Computed values

## RbNaBr2 (R-3m)
DFT-r2SCAN results
formation energy per atom: -1.87 eV/atom

## K3PtH6 (I4/mmm)
DFT-r2SCAN results
maximum zone-center phonon frequency without the nonanalytic correction: 2158 cm⁻¹
wavenumber of the softest optical phonon: 45 cm⁻¹
ν(H) for oscillation in unison with its own images: 1190 cm⁻¹

## Cu3N (#221), temperature: 300, doping: 20
a relaxation time of 10 fs in r²SCAN results
(S²σ)_max for electron doping (CRTA, τ = 10 fs, T = 300 K): 12.3 μW/(cm K²)
(S²σ)_max for hole doping (CRTA, τ = 10 fs, T = 300 K): 15.1 μW/(cm K²)

## Ni3RhH4 (#221)
DFT-r2SCAN results
magnetic moment per atom: 0.10 Bohr magnetons per atom

## KCu2S2 (#58)
rev-vdW-DF2 results
magnetic moment per atom: 0.00 Bohr magnetons per atom

## RbBiMo2O8 (#49)
DFT-r2SCAN results
crystallographic density D_x: 5.33 g/cm³
energy relative to competing phases: 7 meV per atom
E_coh: 5.13 eV/atom

## CeOs2 (#227)
DFT-r2SCAN results
magnetic moment per atom: 0.00 Bohr magnetons per atom

## La5DyAl2 (#11)
r²SCAN with the coupling to phonons results
r2SCAN Sommerfeld coefficient: 32.22 mJ/(mol K²)

## OsZn2H6 (#225)
r²SCAN+rVV10 results
theoretical min. direct gap: 2.82 eV

## WTeO6 (#148)
DFT-HSE06 results
formation energy per atom: -1.42 eV/atom

## KRh2P2 (I4/mmm)
isotropic Eliashberg theory in PBEsol results
superconducting transition temperature from isotropic Eliashberg theory: 0.0 K

## Ga5Si11As4 (#115)
DFT-r2SCAN results
formation energy per atom: -0.15 eV/atom